Computed values

Formula & Symmetry & Functional & Remark & Highest Γ-point phonon frequency [cm-1] \\
\hline
VNb$_2$Mn$_3$ & P4/mmm & r2SCAN meta-GGA & without LO-TO splitting & 345 \\